r2SCAN gives Ce-doped monoclinic HfO₂ (P21/c) with 6.25% of cation sites substituted (+1% biaxial strain relative to the polar phase's (001) plane, lowest-energy orientation for this phase, one Hf₃₀Ce₂O₆₄ SQS cell) (remark: not checked against measurements) a shortest edge of the pseudocubic cell of 5.109 Å, a middle edge of the pseudocubic cell of 5.260 Å and a longest edge of the pseudocubic cell of 5.321 Å.

PBEsol gives Mg-substituted m-phase Hf₀.₅Zr₀.₅O₂ (P21/c) with a Mg cation fraction of 3.12% and a compensating O-vacancy fraction of 1.56% (+2% biaxial strain relative to the polar phase's (111) plane, lowest-energy orientation for this phase, one Zr₁₆Hf₁₅MgO₆₃ SQS cell) (remark: not checked against measurements) a shortest edge of the pseudocubic cell of 4.950 Å, a middle edge of the pseudocubic cell of 5.104 Å and a longest edge of the pseudocubic cell of 5.315 Å.

r2SCAN gives antipolar orthorhombic Hf₀.₅Zr₀.₅O₂ (space group Pbca) in which gadolinium and titanium substitute for 12.5% and 6.25% of the cations, respectively, and 3.12% of the oxygen sites are left empty to compensate (no applied stress, one SQS realization with cell contents Hf₁₃Zr₁₃Gd₄Ti₂O₆₂) (remark: not checked against measurements) a shortest edge of the pseudocubic cell of 5.074 Å, a middle edge of the pseudocubic cell of 5.136 Å and a longest edge of the pseudocubic cell of 5.265 Å.

PBEsol predicts that HfO₂ (polar orthorhombic Pca2₁) doped with Ba on 3.12% of the cation sublattice and charge-balanced by vacancies on 1.56% of O sites (-3% biaxial strain relative to the polar phase's (111) plane, lowest-energy orientation for this phase, one Hf₃₁BaO₆₃ SQS cell) (remark: not checked against measurements) has a shortest edge of the pseudocubic cell of 4.968 Å, a middle edge of the pseudocubic cell of 5.015 Å and a longest edge of the pseudocubic cell of 5.181 Å.

r2SCAN+rVV10 gives antipolar orthorhombic (Pbca) HfO2 with Mg on 3.12% of the cation sites and compensating vacancies on 1.56% of the O sites (clamped to the polar phase's (111) plane at -3% biaxial strain, in its own lowest orientation, one quasi-random Hf31MgO63 cell) (remark: not checked against measurements) a shortest edge of the pseudocubic cell of 4.945 Å, a middle edge of the pseudocubic cell of 5.009 Å and a longest edge of the pseudocubic cell of 5.157 Å.

r2SCAN+rVV10 gives Ce-doped monoclinic ZrO₂ (P21/c) with 6.25% of cation sites substituted (-3% biaxial strain relative to the polar phase's (001) plane, lowest-energy orientation for this phase, one Zr₃₀Ce₂O₆₄ SQS cell) (remark: not checked against measurements; the monoclinic phase is strongly distorted) a shortest edge of the pseudocubic cell of 4.935 Å, a middle edge of the pseudocubic cell of 5.130 Å and a longest edge of the pseudocubic cell of 5.484 Å.

LDA gives barium and niobium co-doped tetragonal-phase ZrO₂ (P42/nmc), at 3.12% and 6.25% of cation sites, respectively (no applied stress, one SQS realization with cell contents Zr₂₉Nb₂BaO₆₄) (remark: not checked against measurements) a shortest edge of the pseudocubic cell of 5.060 Å, a middle edge of the pseudocubic cell of 5.060 Å and a longest edge of the pseudocubic cell of 5.131 Å.

r2SCAN+rVV10 predicts that ZrO₂ (polar orthorhombic Pca2₁) doped with Gd on 6.25% of the cation sublattice and charge-balanced by vacancies on 1.56% of O sites (-1% biaxial strain relative to the polar phase's (001) plane, lowest-energy orientation for this phase, one Zr₃₀Gd₂O₆₃ SQS cell) (remark: not checked against measurements) has a shortest edge of the pseudocubic cell of 5.037 Å, a middle edge of the pseudocubic cell of 5.160 Å and a longest edge of the pseudocubic cell of 5.224 Å.

r2SCAN+rVV10 predicts that tetragonal (P42/nmc) HfO2 (stress-free) has a shortest edge of the pseudocubic cell of 5.046 Å, a middle edge of the pseudocubic cell of 5.046 Å and a longest edge of the pseudocubic cell of 5.177 Å.

r2SCAN gives antipolar orthorhombic Pbca ZrO₂ with a strontium cation fraction of 3.12% and a compensating oxygen-vacancy concentration of 1.56% of O sites (+1% biaxial strain relative to the polar phase's (001) plane, lowest-energy orientation for this phase, one Zr₃₁SrO₆₃ SQS cell) (remark: not checked against measurements) a shortest edge of the pseudocubic cell of 5.024 Å, a middle edge of the pseudocubic cell of 5.128 Å and a longest edge of the pseudocubic cell of 5.350 Å.

r2SCAN gives antipolar orthorhombic Pbca Hf₀.₅Zr₀.₅O₂ with a scandium cation fraction of 6.25% and a compensating oxygen-vacancy concentration of 1.56% of O sites (+3% biaxial strain relative to the polar phase's (111) plane, lowest-energy orientation for this phase, one Hf₁₅Zr₁₅Sc₂O₆₃ SQS cell) (remark: not checked against measurements) a shortest edge of the pseudocubic cell of 5.101 Å, a middle edge of the pseudocubic cell of 5.155 Å and a longest edge of the pseudocubic cell of 5.299 Å.

r2SCAN+rVV10 gives t-phase (P42/nmc) HfO₂ containing 6.25 at.% Sr on a cation basis and compensating V_O on 3.12% of the O sites, with Sr successively filling adjacent cation planes parallel to (001) of the polar phase (unstrained Hf₃₀Sr₂O₆₂ supercell) (remark: not checked against measurements; the tetragonal cell is distorted, and is tetragonal only on average) a shortest edge of the pseudocubic cell of 5.095 Å, a middle edge of the pseudocubic cell of 5.108 Å and a longest edge of the pseudocubic cell of 5.146 Å.

PBEsol gives antipolar orthorhombic Pbca ZrO₂ with a gallium cation fraction of 6.25% and a compensating oxygen-vacancy concentration of 1.56% of O sites (no applied stress, one SQS realization with cell contents Zr₃₀Ga₂O₆₃) (remark: not checked against measurements) a shortest edge of the pseudocubic cell of 5.014 Å, a middle edge of the pseudocubic cell of 5.072 Å and a longest edge of the pseudocubic cell of 5.228 Å.

PBEsol gives the non-polar Pbcn phase of ZrO₂ with 12.5% of the cations replaced by In and 12.5% by Ta (no applied stress, one SQS realization with cell contents Zr₂₄In₄Ta₄O₆₄) (remark: not checked against measurements) a shortest edge of the pseudocubic cell of 4.951 Å, a middle edge of the pseudocubic cell of 5.195 Å and a longest edge of the pseudocubic cell of 5.696 Å.

PBEsol predicts that monoclinic (P21/c) HfO2 with Al on 12.5% of the cation sites and compensating vacancies on 3.12% of the O sites, with the dopants clustered on neighbouring sites (unstrained Hf₂₈Al₄O₆₂ supercell) (remark: not checked against measurements) has a shortest edge of the pseudocubic cell of 5.071 Å, a middle edge of the pseudocubic cell of 5.117 Å and a longest edge of the pseudocubic cell of 5.249 Å.

r2SCAN predicts that In-doped orthorhombic Pbcn HfO₂ with 18.8% of cation sites doped and charge-compensating O vacancies on 4.69% of O sites (no applied stress, one SQS realization with cell contents Hf₂₆In₆O₆₁) (remark: not checked against measurements) has a shortest edge of the pseudocubic cell of 4.931 Å, a middle edge of the pseudocubic cell of 5.260 Å and a longest edge of the pseudocubic cell of 5.724 Å.